HfNb3Co8Al4 (space group Pm-3m); DFT (PBEsol); net magnetization: 0.43 Bohr magnetons per atom
WCo3 (space group P-6m2); DFT (PBEsol); DOS near E_F (about ±0.2 eV): 1.132 states/eV per atom; average Fermi velocity: 2.770 10⁵ m/s; spin polarization near the Fermi level: -25.07 %; largest local magnetic moment (spin contribution): 1.648 μB; orbital part of the moment on the most strongly magnetic element: 0.085 μB
Cu3VSe4 (space group Imm2); MACE-MPA-0 (machine-learned potential); ΔE_f: -0.35 eV per atom
Ta5WNb6 (space group Immm); hybrid DFT (HSE06); DOS near E_F (about ±0.4 eV): 1.049 states/eV per atom
Ga4N3P (space group Amm2); PET-OMat-S (machine-learned potential); B_0: 123 GPa
Al2SeS (space group P-6m2); DFT-LDA; ΔE_f: -0.81 eV per atom
VCoGe2 (space group P4/nmm), (001) in-plane biaxial strain of -1%; hybrid DFT (HSE06); volume: 13.1 A^3/atom
MgLuCu2 (space group P4/mmm); r2SCAN-L (remark: doubtful: it includes the strain energy of another functional's geometry); relative total energy (Fm-3m phase taken as zero): 39.13 meV per atom
Ti2CdI4 (space group C2/m); hybrid DFT (HSE06); calculated bandgap energy: 0.32 eV
CoSn4 (space group P4/nbm), (001) in-plane biaxial strain of -0.5%; HISS; DOS near E_F (about ±0.2 eV): 0.283 states/eV per atom; E(ε) − E(0): 0.035 meV per atom; ⟨σ_∥⟩ (tension positive): -0.637 GPa
Mg2AgO6I (space group R3), R3 ordered phase, 100% dissimilar pairs; SevenNet-0 (machine-learned potential); volume: 12.2 A^3/atom
MoCr8 (space group I4/mmm); DFT (r2SCAN); ΔE_f: 0.29 eV per atom